Calculated properties

Ba4YFe3O12 (space group P-1) by r2SCAN+U → bulk modulus B0 109 GPa
Cr3AlB4 (space group Pmmm) by DFT-r2SCAN → bulk modulus B0 223 GPa